Calculated properties

Q: What does r²SCAN+rVV10 give for the band of the Ge-Si stretch of SiH3 bonded to Ge (mixed with the motion of the slab's own bonds; one mode per cell) at the reacting site after the step SiH3Cl(g) → SiH3* + Cl* (at neighbouring atoms of two dimers in one row (bare Ge and bare Ge)) on otherwise H-terminated Si(001)-2×1 (2.4 nm² supercell) (remark: the product may have lower forms)?
A: The harmonic wavenumber is 351 cm-1 and the harmonic wavenumber with D in place of H is 340 cm-1.